We ran r2SCAN on the (11-21) surface of HfTi2 (P6/mmm) and found that its work function is 3.5 eV. We ran r²SCAN+rVV10 on the (100) surface of Th2TlC2Te2 (P21/c) and found that its work function is 3.7 eV. When a (010)-oriented surface of PtGeP (Pbca) is calculated with r²SCAN+rVV10, the work function is 5.0 eV. When the (111) surface of B2 LuIr (Pm-3m) is calculated with r2SCAN, the work function is 3.7 eV. We ran r2SCAN on a (001)-oriented surface of Rh2KB2H (P4/mmm) and found that its work function is 0.8 eV. When a (001)-oriented surface of Os2BaSi2 (I4/mmm) is calculated with PBE, the work function is 1.5 eV. When a (001)-oriented surface of AlAgBa2Si2 (P-4m2) is calculated with r²SCAN+rVV10, the work function is 2.0 eV. When a (111)-oriented surface of B2 Mg0.5Hg0.5 is calculated with r2SCAN, the work function is 3.9 eV. We ran PBE on a (10-12)-oriented surface of hexagonal close-packed Rh and found that its work function is 4.8 eV. When Rh (phase not stated) is measured, the work function is 4.8 eV (value at 0 K, vacuum thermionic emission). When a (001)-oriented surface of HfBa3Li2Si3 (Pmmn) is calculated with r²SCAN+rVV10, the work function is 1.8 eV. When a (101)-oriented surface of ZnPtYb (Pnma) is calculated with r2SCAN, the work function is 3.9 eV. We ran r2SCAN on a (101)-oriented surface of Sn2Rh (I4/mcm) and found that its work function is 4.4 eV. When a (10-17)-oriented surface of ZrKSe2 (R-3m) is calculated with r2SCAN, the work function is 2.2 eV. We ran PBE on a (100)-oriented surface of L10 HgPd and found that its work function is 4.3 eV. We ran PBE on a (100)-oriented surface of Pt4CsGe4 (I4/m) and found that its work function is 3.0 eV. We ran PBE on a (103)-oriented surface of Rh2SrP2 (I4/mmm) and found that its work function is 3.9 eV.